First-principles data

r²SCAN+rVV10 gives RuSb$_{4}$ in #15 a distance between the nearest ruthenium and antimony atoms of 2.60 Å.

r²SCAN gives Y$_{3}$C$_{2}$ in #167 a distance between the nearest yttrium and carbon atoms of 2.49 Å.

r²SCAN predicts that Pr$_{3}$UO$_{6}$Cl$_{3}$ in #176 has a distance between the nearest uranium and oxygen atoms of 2.09 Å, a distance between the nearest praseodymium and oxygen atoms of 2.43 Å and a distance between the nearest praseodymium and chlorine atoms of 3.02 Å.

r²SCAN+rVV10 predicts that NaLiAg$_{2}$Cl$_{6}$ in #15 has a distance between the nearest silver and chlorine atoms of 2.36 Å, a distance between the nearest lithium and chlorine atoms of 2.39 Å and a distance between the nearest sodium and chlorine atoms of 2.63 Å.